{"compound": "RuCo₂NiSi₈", "space_group": "Pmmm, #47", "system": "ε_biax = +1.5% in the (001) plane", "method": "r2SCAN meta-GGA", "mean atomic volume [Å³/atom]": 13.3}